hydroxylated monoclinic (-111) HfO2 with surface densities of 2.3 × 10¹⁴ cm⁻² terminal OH, 2.3 × 10¹⁴ cm⁻² bridging OH and 2.3 × 10¹⁴ cm⁻² H2O, surface Hf atom (bonded to 6 O, and to Cl of the adsorbate; 2.0 Å below the adsorbate-free surface's top heavy atom) beside intact adsorbed HfCl4, coverage 0.76 × 10¹⁴ cm⁻² | PBEsol ΔSCF on r2SCAN+rVV10 geometries (remark: its lab check passed, but had no case like this; a bond of the surface opens; less sure for a transition metal in a compound) | Hf 4f7/2 BE shift from the substrate signal: 0.31 eV